Calculated properties

ScHf2ZrN (Cmcm)
functional: rev-vdW-DF2
remark: doubtful: the average over energy may be far from the value at the Fermi level itself, and can even change the other way
density of states within about 0.4 eV of the Fermi level: 0.680 states/eV per atom

molybdenum mononitride (MoN) (P63/mmc), W substituting for Mo (W_Mo) (site 2 of 2), x_W = 25%
functional: PBE
density of states within about 0.4 eV of the Fermi level: 0.408 states/eV per atom

η2-AlCu (C2/m), neutral Al-on-Cu antisite defect (Al_Cu) (site 1 of 3), simulation box of 30 atoms
functional: r²SCAN
density of states within about 0.4 eV of the Fermi level: 0.211 states/eV per atom

Hf2Mo2C3 (R3m), neutral Hf-on-Mo antisite defect (Hf_Mo) (3-fold site), simulation box of 28 atoms
functional: PBE
density of states within about 0.4 eV of the Fermi level: 0.469 states/eV per atom

TiTaNbC3 (P3m1), Sn substituting for Ta (Sn_Ta), on 1 of 4 sublattice sites
functional: PBE
density of states within about 0.4 eV of the Fermi level: 0.298 states/eV per atom

NbSi3C4 (P3m1), neutral Li in an interstitial position (Li_i), simulation box of 32 atoms
functional: optB88-vdW
density of states within about 0.4 eV of the Fermi level: 0.317 states/eV per atom

Pd2Te2SeS (P3m1), neutral Se-on-Pd antisite (next to 6 Te), 36-atom cell
functional: rev-vdW-DF2
density of states within about 0.4 eV of the Fermi level: 0.448 states/eV per atom

hafnium mononitride (HfN) (Fm-3m)
functional: PBE
density of states within about 0.4 eV of the Fermi level: 0.280 states/eV per atom

cuprous sulfide (Cu2S) (I41/amd), As substituting for S (As_S), on 1 of 8 sublattice sites
functional: PBEsol
remark: doubtful
density of states within about 0.4 eV of the Fermi level: 0.185 states/eV per atom

Mg17InAl3Sn3 (C2)
functional: TPSS
density of states within about 0.4 eV of the Fermi level: 0.422 states/eV per atom

RuMnO4 (Cmmm)
functional: r²SCAN
density of states within about 0.4 eV of the Fermi level: 0.564 states/eV per atom
spin polarisation near the Fermi level: -5.35 %
largest spin moment on one atom: 2.579 μB

CoRhAl6 (P-6m2)
functional: PBE
density of states within about 0.4 eV of the Fermi level: 0.238 states/eV per atom